DFT results

1. SnAl$_{2}$Sr$_{2}$BaO$_{9}$ (P$\bar{3}$m1): MACE-MPA-0 (machine-learned potential) elastic Debye temperature 512.0 K
2. ditungsten carbide (W$_{2}$C) (P$\bar{3}$1m), substitutional In impurity at the W site (In$_{\mathrm{W}}$), site fraction 1/18: DFT-PBEsol density of states within about 0.4 eV of the Fermi level 0.499 states/eV per atom
3. PdCoRh$_{2}$Sc$_{4}$ (R$\bar{3}$m): DFT-PBEsol density of states within about 0.2 eV of the Fermi level 0.602 states/eV per atom, shear modulus (Hill average) 30.91 GPa, Young's modulus (Hill average) 86.39 GPa, elastic constant C11 198.2 GPa, elastic constant C12 120.3 GPa, elastic constant C13 102.5 GPa
4. ZnIr$_{2}$Zr(110) surface (Fm$\bar{3}$m), 6.6 Å slab: DFT-PBEsol surface energy 2.18 J/m²
5. NiNa$_{2}$RbO$_{2}$(100) surface (I4/mmm), 4.6 Å slab: HISS largest spin moment on one atom 0.951 μB
6. Hg$_{2}$CdTe$_{3}$ (Pm), substitutional Bi impurity at the Cd site (Bi$_{\mathrm{Cd}}$) (site 1 of 2), site fraction 1/4: r2SCAN+SOC (remark: doubtful: it includes the strain energy of another functional's geometry) substitution energy 2.00 eV
7. MgLa2Pt3Sn4 (C222), Bi substituting for Sn (site 3 of 3), 1 in 12: DFT-HSE06 density of states within about 0.4 eV of the Fermi level 0.300 states/eV per atom
8. SrBa$_{3}$SeTe$_{3}$ (Amm2): DFT-r2SCAN transverse speed of sound in a polycrystal 2.012 km/s, elastic Debye temperature 193.4 K
9. Al$_{6}$Au$_{3}$Co (P3m1), substitutional Cd impurity at the Au site (Cd$_{\mathrm{Au}}$) (next to 7 Al), site fraction 1/12: optB88-vdW (remark: doubtful: it includes the strain energy of another functional's geometry) substitution energy 1.86 eV
10. VTi$_{3}$Hf$_{2}$N$_{6}$ (Pm): DFT-r2SCAN (remark: doubtful) density of states within about 0.4 eV of the Fermi level 0.396 states/eV per atom
11. 2H-gold, substitutional Zn impurity (Zn$_{\mathrm{Au}}$), site fraction 1/36: MACE-MPA-0 (machine-learned potential) substitution energy -0.49 eV
12. Al$_{3}$AgSc$_{4}$ (Pmmm), neutral Ag-on-Al antisite (Ag$_{\mathrm{Al}}$) (site 1 of 2), 32 atoms per supercell: r2SCAN+SOC density of states within about 0.4 eV of the Fermi level 0.664 states/eV per atom
13. PtNb2S6 (C2/m), sheet, 1 layer: r2SCAN+D3(BJ) cleavage energy 0.44 J/m²
14. Mo$_{5}$Nb$_{6}$Ge (C2/m), neutral missing Nb atom (v$_{\mathrm{Nb}}$) (next to 1 Ge, 7 Mo and 6 Nb), 24 atoms per supercell: DFT-r2SCAN density of states within about 0.4 eV of the Fermi level 0.726 states/eV per atom
15. AlGa$_{6}$As$_{7}$ (I$\bar{4}$m2), substitutional P impurity at the As site (P$_{\mathrm{As}}$) (site 4 of 4), site fraction 1/14: PBE0 computed widest gap near the Fermi level 2.137 eV, computed gap between filled and empty levels 2.137 eV
16. InNi$_{2}$Te (Pbcm), neutral missing Te atom (v$_{\mathrm{Te}}$), supercell size: 32 atoms, reference: pure elements: optPBE-vdW (remark: doubtful: it includes the strain energy of another functional's geometry) formation energy 1.88 eV
17. ZrO2 (P42/nmc): DFT-HSE06 computed widest gap near the Fermi level 5.713 eV, computed gap between filled and empty levels 5.713 eV [expt.: band gap = 5.8 eV (tetragonal)]
18. Pb5Se4Te (I4/mmm): DFT-HSE06 computed widest gap near the Fermi level 0.733 eV, computed gap between filled and empty levels 0.733 eV
19. Ni$_{4}$Ca$_{3}$Si$_{4}$ (I$\bar{4}$3m), neutral Si-on-Ni antisite (Si$_{\mathrm{Ni}}$), 33 atoms per supercell: DFT-PBEsol density of states within about 0.4 eV of the Fermi level 0.468 states/eV per atom
20. Ga$_{5}$PAs$_{3}$Sb (Cm): PET-OMAD-S+D3(BJ) (machine-learned potential) elastic Debye temperature 308.9 K
21. OsLaRb$_{2}$O$_{6}$(110) surface (Fm$\bar{3}$m), 6.0 Å slab: HSE12s (remark: doubtful: it includes the strain energy of another functional's geometry) surface energy 0.68 J/m²
22. BiSr$_{4}$P$_{2}$ (I$\bar{4}$2d): HISS density of states within about 0.4 eV of the Fermi level 0.601 states/eV per atom
23. GaZnFe$_{4}$C$_{2}$ (P$\bar{6}$m2), neutral Fe-on-Zn antisite (Fe$_{\mathrm{Zn}}$), 32 atoms per supercell: OFR2 density of states within about 0.4 eV of the Fermi level 0.615 states/eV per atom, spin polarisation near the Fermi level -56.23 %, net spin moment of the cell 24.94 μB, largest spin moment on one atom 2.949 μB
24. Ag$_{3}$Pt$_{13}$ (P$\bar{6}$m2), neutral missing Pt atom (v$_{\mathrm{Pt}}$) (next to 2 Ag and 10 Pt), 48 atoms per supercell: BLYP density of states within about 0.4 eV of the Fermi level 1.084 states/eV per atom